Calculated properties

With HSE06-D3(BJ)//r2SCAN+rVV10, we obtain for the reaction O-H* + Ru(PhEt)(Et-chd) → O-Ru(PhEt)(Et-chd·H)* (Ru(PhEt)(Et-chd) = (1-ethyl-1,4-cyclohexadiene)(ethylbenzene)ruthenium) at a full inhibitor layer of butylphosphonic acid (bound by BuPO3H2 + OH* → PC4H10O3* + H2O; 3.4 per nm²), less one molecule per cell, on amorphous SiO2 with 4.1 OH per 100 Å² of surface (A = 1.45 nm² per cell) (remark: not checked against measurements; a spectator ligand has slipped on or left its metal; an unconfirmed saddle; one patch of a glass that a learned potential made; the slab has a lower form) a transition-state energy (relative to the separated reactants) of 0.86 eV, an activation barrier (from the adsorbed state) of 1.93 eV and a shift of the transition-state energy by the inhibitor (inhibited less uninhibited surface, each at its best site) of 1.67 eV.
Calculations on the reaction HfCl4 → HfCl3* + Cl* at a full inhibitor layer of butanal (bound by butanal → C4H7O* + ½ H2; 5.9 per nm²) on Mo (110), bare (A = 1.54 nm² per cell) with optB88-vdW//r2SCAN+rVV10 (remark: not checked against measurements; includes a rearrangement of the surface; the top may be a constrained point on the way into the layer) yield a transition-state energy (relative to the separated reactants) of 0.38 eV and a shift of the transition-state energy by the inhibitor (inhibited less uninhibited surface, each at its best site) of 3.14 eV.
With rev-vdW-DF2//r2SCAN+rVV10, we obtain for the reaction Hf(OiPr)4 → Hf(OiPr)3* + OiPr* (Hf(OiPr)4 = tetraisopropoxohafnium) at a full inhibitor layer of butanethiol (bound by BuSH → C4H9S* + ½ H2; 6.1 per nm²) on Cu (111), bare (A = 1.48 nm² per cell) (remark: not checked against measurements; a structure isn't fully relaxed; a surface atom is drawn up, over an unknown barrier; from a constrained structure, not a true saddle; its electronic state is in doubt) a transition-state energy (relative to the separated reactants) of 3.59 eV, an activation barrier (from the adsorbed state) of 4.24 eV and a shift of the transition-state energy by the inhibitor (inhibited less uninhibited surface, each at its best site) of 4.39 eV.
Calculations on the reaction B-N + NH3 → B-NH2 + H-N of one molecule with one B-N bond in amorphous SiBCN with 8% H (modelled as Si28B24N54C8H10) (at one 1.58 Å bond picked as typical, with the attacked B bonded to 3 N, and the leaving N to 3 B and 1 Si at angles of 103°, 106° and 136° to the bond) with PBE0-D3(BJ) on r2SCAN+rVV10 geometries (remark: barely checked against measurements; the glass is a bond-switching model; this glass's gap and easiest reactions may be those of defects; probably about 0.2 eV too low, to judge by coupled cluster on molecules) yield a transition-state energy (relative to the free gas and the empty glass) of 1.60 eV.
Calculations on the reaction [C6H6N]* + W(CO)6 → [C6H6N]W(CO)5* + CO at a full inhibitor layer of aniline (bound by aniline + OH* → C6H6N* + H2O; 4.5 per nm²) on amorphous Al2O3 with 7.2 OH per 100 Å² of surface (A = 1.11 nm² per cell) with rev-vdW-DF2//r2SCAN+rVV10 (remark: not checked against measurements; a structure isn't fully relaxed; from a constrained structure, not a true saddle; one patch of a glass that a learned potential made; the slab has a lower form) yield a transition-state energy (relative to the separated reactants) of 4.74 eV and an activation barrier (from the adsorbed state) of 5.05 eV.
With rev-vdW-DF2//r2SCAN+rVV10, we obtain for the reaction HfCp(NMe2)3 → C11H22HfN3* + H* (by C-H scission; HfCp(NMe2)3 = (cyclopentadienyl)tris(dimethylamido)hafnium) at a full inhibitor layer of bis(dimethylamino)dimethylsilane (bound by SiMe2(NMe2)2 → SiC6H17N2* + ½ H2; 1.9 per nm²), less one molecule per cell, on bare Ru(0001) (1.57 nm² cell) (remark: not checked against measurements) a transition-state energy (relative to the separated reactants) of -0.92 eV, an activation barrier (from the adsorbed state) of 0.56 eV, a shift of the transition-state energy by the inhibitor (inhibited less uninhibited surface, each at its best site) of 1.42 eV and a reaction energy (from the separated reactants to the adsorbed products) of -1.73 eV.
With r2SCAN on r2SCAN+rVV10 geometries, we obtain for the reaction Si-O + H2 → Si-H + H-O of one molecule with one Si-O bond in OSG (SiCOH) with one methyl group per three Si atoms (modeled as Si30C10O55H30) (attack on Si bonded to 4 O, cleaving one typical 1.6 Å bond to O that bridges 2 Si at 164°) (remark: barely checked against measurements; the glass is a bond-switching model; probably about 0.2 eV too low, to judge by coupled cluster on molecules) a transition-state energy (relative to the free gas and the empty glass) of 2.78 eV and an activation barrier (from the molecule's lowest state beside the bond) of 2.76 eV.
Calculations on the reaction Si-C + NH3 → Si-NH2 + H-C of one molecule with one Si-C bond in amorphous organosilica (SiCOH) with a quarter of its siloxane linkages replaced by Si-CH2-Si (represented by Si32C16O48H32) (mean value for 3 representative bonds) with PBE0-D3(BJ) on r2SCAN+rVV10 geometries (remark: barely checked against measurements; the glass is a bond-switching model; probably about 0.2 eV too low, to judge by coupled cluster on molecules) yield a transition-state energy (relative to the free gas and the empty glass) of 2.31 eV and an activation barrier (from the molecule's lowest state beside the bond) of 2.70 eV.
Calculations on the reaction Si-H + HF → Si-F + H2 of one molecule with one Si-H bond in silicon-rich hydrogenated amorphous silicon nitride (SiN:H) with 13% H (modelled as Si52N56H16) (at one 1.47 Å bond picked for a low transition state, with the attacked Si bonded to 1 H and 3 N, and the leaving H to 1 Si) with rev-vdW-DF2 on r2SCAN+rVV10 geometries (remark: barely checked against measurements; the glass is a bond-switching model; probably about 0.2 eV too low, to judge by coupled cluster on molecules; the highest of 2 saddles; the H passes by way of another atom) yield a transition-state energy (relative to the free gas and the empty glass) of 0.98 eV and an activation barrier (from the molecule's lowest state beside the bond) of 0.05 eV.
Calculations on the reaction Al-O + NH3 → Al-NH2 + H-O of one molecule with one Al-O bond in amorphous phase of Zr2Al2O7 (attack at Al with 5 O nearest neighbors, breaking a typical 1.96 Å bond to O, which has 1 Al and 2 Zr neighbors and bond angles of 102° and 139° with that bond) with PBE0-D3(BJ) on r2SCAN+rVV10 geometries (remark: barely checked against measurements; a learned potential made the glass; other bonds change too; probably about 0.2 eV too low, to judge by coupled cluster on molecules; the search is unsure in glasses with a metal; the attacked bond doesn't fully break) yield a transition-state energy (relative to the free gas and the empty glass) of 2.15 eV and an activation barrier (from the molecule's lowest state beside the bond) of 1.18 eV.
Calculations on the reaction N-H* + Ru(EtCp)2 → N-Ru(EtCp)* + EtCpH (Ru(EtCp)2 = bis(ethylcyclopentadienyl)ruthenium) at a full inhibitor layer of dichlorodimethylsilane (bound by SiMe2Cl2 + H* → SiC2H6Cl* + HCl; 2.6 per nm²) on amorphous Si3N4 film surface with NH2 and NH site densities of 4.3 and 4.3 nm⁻², respectively (A = 1.16 nm² per cell) with ωB97M-V//r2SCAN+rVV10 (remark: not checked against measurements; a higher saddle may lie on the way; an unconfirmed saddle; its edge-sharing tetrahedra may be unusually reactive; one patch of a glass that a learned potential made; the slab has a lower form) yield a transition-state energy (relative to the separated reactants) of 3.62 eV, an activation barrier (from the adsorbed state) of 4.57 eV and a shift of the transition-state energy by the inhibitor (inhibited less uninhibited surface, each at its best site) of 1.63 eV.
Calculations on the reaction Ru(EtCp)2 → C14H17Ru* + H* (by C-H scission, on the surface's metal atoms; Ru(EtCp)2 = bis(ethylcyclopentadienyl)ruthenium) at a full inhibitor layer of N,N-dimethylaniline (bound by PhNMe2 → C8H10N* + ½ H2; 2.2 per nm²), less one molecule per cell, on clean TiN (100) facet (A = 1.78 nm² per cell) with r2SCAN+rVV10 (remark: not checked against measurements; a higher saddle may lie on the way; an unconfirmed saddle; its electronic state is in doubt) yield a transition-state energy (relative to the separated reactants) of 1.22 eV, an activation barrier (from the adsorbed state) of 2.58 eV and a shift of the transition-state energy by the inhibitor (inhibited less uninhibited surface, each at its best site) of 0.89 eV.
Calculations on the reaction Hf(NMe2)4 → Hf(NMe2)3* + NMe2* (Hf(NMe2)4 = tetrakis(dimethylamido)hafnium) at a full inhibitor layer of acetic acid (bound by AcOH + OH* → C2H3O2* + H2O; 4.1 per nm²) on amorphous MoO3 surface bearing 4.1 OH groups per square nanometer, a model of the native oxide on Mo metal (A = 1.46 nm² per cell) with rev-vdW-DF2//r2SCAN+rVV10 (remark: not checked against measurements; a lower path may exist; a structure isn't fully relaxed; from a constrained structure, not a true saddle; one patch of a glass that a learned potential made; other bonds change too; the reference layer relaxed to a lower form) yield a transition-state energy (relative to the separated reactants) of -0.82 eV and a shift of the transition-state energy by the inhibitor (inhibited less uninhibited surface, each at its best site) of 0.25 eV.
Calculations on the reaction MoO2Cl2 → MoOCl2* + O* (dissociative adsorption) on bare Al(111) facet (A = 1.10 nm² per surface cell) with r2SCAN+rVV10 (remark: this method missed its lab check on barriers; a barrierless path may exist; a higher saddle may lie on the way; a lower path may exist; other bonds change too; the saddle covers only a later part of the step) yield a transition-state energy (relative to the separated reactants) of -2.95 eV and a reverse barrier of 1.14 eV.
Calculations on the reaction Si-O + H2O → Si-OH + H-O of one molecule with one Si-O bond in organosilicate glass (SiCOH) with two methyl groups to three Si (modelled as Si27C18O45H54) (at one 1.63 Å bond picked as typical, with the attacked Si bonded to 3 O and 1 C, and the leaving O to 2 Si at an angle of 145° to the bond) with rev-vdW-DF2 on r2SCAN+rVV10 geometries (remark: barely checked against measurements; the glass is a bond-switching model; probably about 0.2 eV too low, to judge by coupled cluster on molecules) yield a transition-state energy (relative to the free gas and the empty glass) of 1.32 eV and an activation barrier (from the molecule's lowest state beside the bond) of 1.73 eV.
With RPBE//r2SCAN+rVV10, we obtain for the reaction SiH2(g) + Cl* → SiH2Cl* (insertion in a surface bond) at a surface Ge atom on Cl/Ge(111) (A = 1.25 nm² per surface cell) (remark: not checked against measurements; a barrierless path may exist; a structure isn't fully relaxed; other bonds change too; the products lie above the transition state; the saddle covers only part of the step) a transition-state energy (relative to the separated reactants) of -1.48 eV.